Simulation summary

1. Ba2Ti2Si3O12 (P213, No. 198): r2SCAN meta-GGA calculated energy gap 3.50 eV
2. SrCa2CdO4 (R-3m, No. 166): HSE06 hybrid DFT calculated direct gap Eg^dir 4.15 eV, calculated Eg^SOC 4.00 eV
3. SbAsO4 (Pnma, No. 62): r2SCAN meta-GGA D_calc 4.58 g/cc, decomposition energy (negative if stable) 33 meV/atom, cohesive energy 4.15 eV/atom
4. Ni7CoNSe15 (Cm, No. 8): r2SCAN meta-GGA maximum local moment m_max 1.28 μ_B, saturation magnetization 0.00 T, absolute DOS spin polarization at EF 0.00 %